Computed values

LiCr2O4 (Pmc21), double counting: fixed, kelvin: 600 / PBEsol+DMFT at 600 K with a fixed double counting, paramagnetic / paramagnet's gap by DMFT: 0.0 eV / paramagnet's largest lasting local moment along one axis by DMFT: 2.5 μB / largest instantaneous local moment along one axis by DMFT: 2.79 μB
CoNi8In7 (Cm), double counting: fixed, kelvin: 600 / PBEsol+DMFT at 600 K with a fixed double counting, paramagnetic / paramagnet's gap by DMFT: 0.0 eV / mass enhancement by DMFT: 1.6 / electronic heat capacity coefficient γ by DMFT, per formula unit: 38.4 mJ/(mol K²) / paramagnet's largest lasting local moment along one axis by DMFT: 0.6 μB / largest instantaneous local moment along one axis by DMFT: 1.53 μB
nonacobalt octasulfide (Co<sub>9</sub>S<sub>8</sub>) (Fm-3m) / PBEsol+DMFT at 600 K with a fixed double counting, paramagnetic / paramagnet's gap by DMFT: 0.0 eV / mass enhancement by DMFT: 1.4 / electronic heat capacity coefficient γ by DMFT, per formula unit: 18.0 mJ/(mol K²) / largest instantaneous local moment along one axis by DMFT: 1.45 μB / paramagnet's largest lasting local moment along one axis by DMFT: 0.1 μB; vs experimental value: band gap = 0 eV (metallic, no gap)
CuMnHf<sub>2</sub> (P4/mmm), double counting: fixed, kelvin: 600 / PBEsol+DMFT at 600 K with a fixed double counting, paramagnetic / paramagnet's gap by DMFT: 0.0 eV / mass enhancement by DMFT: 1.8 / electronic heat capacity coefficient γ by DMFT, per formula unit: 26.6 mJ/(mol K²) / paramagnet's largest lasting local moment along one axis by DMFT: 1.3 μB / largest instantaneous local moment along one axis by DMFT: 2.31 μB